1. aluminum nitride, zirconium-for-aluminum substitution adjacent to an yttrium-for-aluminum substitution, charge 0, spin 1/2, about Cs symmetry, nucleus: Al with 4 N at 1.82 to 1.91 Å, 3.29 Å from the atom with the most spin, mean of 2 alike: HSE aluminum-27 nuclear quadrupole coupling eQV_zz/h 3.46 MHz, η 0.66, ∫(ρ↑ − ρ↓) dV over the atom's Voronoi cell 0.008 electrons, p-orbital spin population in the atom's PAW sphere 0.002 electrons, d-orbital spin population in the atom's PAW sphere 0.001 electrons
2. α-Al2O3 (space group R-3c), C on O's site next to Si on Al's site, charge 0, spin 1/2, about C1 symmetry, nucleus: Al with 5 O at 1.86 to 2.04 Å and 1 C at 2.00 Å, 2.0 Å from the atom with the most spin: r²SCAN on HSE06 geometries aluminum-27 nuclear quadrupole coupling eQV_zz/h -10.8 MHz, ∫(ρ↑ − ρ↓) dV over the atom's Voronoi cell 0.021 electrons